Within HISS+SOC, ScTaN2O (Pmc21) is found to have a calculated minimum direct band gap of 3.600 eV.

trigonal ordered Cd<sub>0.125</sub>Hg<sub>0.5</sub>Zn<sub>0.375</sub>Te (P3m1, trigonal) was studied in DFT (LDA), where its formation energy per atom equals -0.2 eV/atom.

Within MACE-MPA-0 (machine-learned potential), Mg2La3ScZr2O2 (Fmmm) is found to have a compression modulus of 75 GPa.

Within PBEsol+D3(BJ), AgSnGaF6 (P3) (-3% biaxial strain in the (0001) plane) (remark: doubtful: this method may have relaxed the cell to another structure than the given one) is found to have a calculated minimum direct band gap of 3.554 eV.

Within r²SCAN+rVV10, monoclinic PtCoCuAl<sub>2</sub> (Cm, monoclinic) is found to have a mean atomic volume of 14 Å^3/atom.

tetragonal GaNbO<sub>4</sub> (I-4, tetragonal) was studied in mBEEF, where its formation energy per atom equals -2.6 eV/atom.

hexagonal ScRh<sub>3</sub>B<sub>2</sub> (P6/mmm, hexagonal) was studied in DFT-PBEsol, where its mean atomic volume equals 12 Å^3/atom.

Within HSEsol, orthorhombic ordered Cs<sub>0.5</sub>Na<sub>0.5</sub>S (Imm2, orthorhombic) is found to have a calculated band-gap energy of 2.6 eV.

Within r²SCAN+rVV10, CsCl-type CoSi (Pm-3m, cubic) (sheared by +6.75% between the [001] and [110] axes) is found to have a D(E) averaged from about 0.2 eV below to about 0.2 eV above E<sub>F</sub> of 0.568 states/eV per atom, an average Fermi velocity of 2.341 10⁵ m/s, a spin polarization near the Fermi level of -68.72 %, a max. atomic spin moment m<sub>s</sub> of 0.929 μB, a total energy per atom referenced to zero strain of 15.80 meV per atom and a tangential stress of 7.210 GPa.

Within rVV10, monoclinic BiSbS<sub>2</sub>Te (Cm, monoclinic) is found to have a theoretical density of 6.039 g/cm3, an average nearest-neighbor distance of 2.876 Å, a cell parameter a of 19.29 Å, a b-axis length of 4.160 Å, a c of 7.219 Å and an angle between the a and c axes of the conventional cell of 97.16 degrees.

rhombohedral Sr<sub>2</sub>AuAs (R3m, rhombohedral) was studied in DFT-HSE06, where its calculated band-gap energy equals 0.8 eV.

Within DFT-PBEsol, rhombohedral InAl<sub>2</sub>B<sub>2</sub>As<sub>5</sub> (R3m, rhombohedral) is found to have a min. optical phonon freq. at Γ (imag. as negative) of 34.84 cm^-1.

monoclinic ordered Mg<sub>0.5</sub>Zn<sub>0.5</sub>Se<sub>0.75</sub>Te<sub>0.25</sub> (Cm, monoclinic) was studied in DFT (LDA), where its effective mass of electrons equals 0.11 m_e.

cubic WMoIrAl (F-43m, cubic) was studied in DFT-HSE06, where its compression modulus equals 282 GPa.

hexagonal TaTiGe (P-62m, hexagonal) was studied in DFT-PBEsol (remark: without LO-TO splitting), where its maximum zone-center phonon frequency (no LO-TO splitting) equals 352 cm^-1.

Within PET-OMAD-S (machine-learned potential), tetragonal TaAu (P4/nmm, tetragonal) (under uniaxial strain of +2.4% in the [100] direction) is found to have a min. optical phonon freq. at Γ (imag. as negative) of 49.12 cm^-1.